DFT results

When Lu₆ZnGeC₂ (space group P4/mmm) is calculated with revPBE (remark: doubtful: it includes the strain energy of another functional's geometry), the formation energy is -0.47 eV per atom. When Fe₃Ni₃Cd₂C₂ (space group P4mm) is calculated with PBE, the formation energy is 0.07 eV per atom. When Pr₂Ni₈As (space group Amm2) is calculated with PBE, the formation energy is -0.39 eV per atom. We ran PET-OMat-S (machine-learned potential) on Pb3C2Ge (space group Imm2) and found that its formation energy is 1.11 eV per atom. We ran PBE on Heusler Rh₂MnSn (space group Fm-3m) and found that its formation energy is -0.43 eV per atom. When trizinc diantimonide (space group Pn-3m) is calculated with PET-OMat-S (machine-learned potential), the formation energy is 0.11 eV per atom. Experimentally, Zn3Sb2 (phase not stated) has a formation enthalpy of -30.5 kJ/mol (298 K). We ran MS2 on Hg2ZnS3 (space group P3m1) (remark: doubtful: it includes the strain energy of another functional's geometry) and found that its formation energy is -0.34 eV per atom. We ran PET-OMat-S (machine-learned potential) on KHfAsCl₂ (space group P-6m2) and found that its formation energy is -1.44 eV per atom. When Ti₄CN₃ (space group Cmmm) is calculated with LDA, the formation energy is -2.09 eV per atom. When HfSiCSn (space group P3m1) is calculated with r2SCAN (remark: doubtful: it includes the strain energy of another functional's geometry), the formation energy is 0.37 eV per atom. When Cd2I3Cl (space group R-3m) is calculated with PET-OMAD-S+D3(BJ) (machine-learned potential), the formation energy is -0.94 eV per atom. We ran PET-OMat-S (machine-learned potential) on ZrWMnOs (space group I-4m2) and found that its formation energy is -0.09 eV per atom. When ordered Sn₀.₂₅Si₀.₂₅Ge₀.₅ (space group P3m1) is calculated with MACE-MPA-0 (machine-learned potential), the formation energy is 0.08 eV per atom. When SrRuN₂ (space group P4/nmm) is calculated with PBEsol (remark: doubtful: it includes the strain energy of another functional's geometry), the formation energy is -0.21 eV per atom. When PbGe₃SSe₃ (space group Pm) is calculated with LDA (remark: doubtful: it includes the strain energy of another functional's geometry), the formation energy is -0.29 eV per atom. When Hf₄CrN₅ (space group I4/m) is calculated with RPBE (remark: doubtful: it includes the strain energy of another functional's geometry), the formation energy is -1.25 eV per atom. We ran r2SCAN on ordered Ge₀.₅Si₀.₅O₂ (space group Cmmm) and found that its formation energy is -2.33 eV per atom. When Mg3Ag (space group P63/mmc) is calculated with revPBE (remark: doubtful: it includes the strain energy of another functional's geometry), the formation energy is -0.12 eV per atom. We ran PET-OMat-S (machine-learned potential) on LiAg₂BN₂ (space group I4/mmm) and found that its formation energy is 0.14 eV per atom. When LaMn2Si2 (space group I4/mmm) is calculated with LAK (remark: doubtful: it includes the strain energy of another functional's geometry), the formation energy is -0.32 eV per atom. We ran PBE on CdCuO₂ (space group R3m) and found that its formation energy is -0.62 eV per atom. We ran SCAN on Pd₂Ni₂GeSi₃ (space group Pm) (remark: doubtful: it includes the strain energy of another functional's geometry) and found that its formation energy is -0.49 eV per atom. We ran LDA on beryllium sulphate (space group F-43m) (remark: doubtful: it includes the strain energy of another functional's geometry) and found that its formation energy is -2.09 eV per atom. In experiments on BeSO4 (α, I-4), the formation enthalpy is -288.05 kcal/mol (298 K). We ran PBE on CaNi2B2 (space group Fddd) and found that its formation energy is -0.27 eV per atom.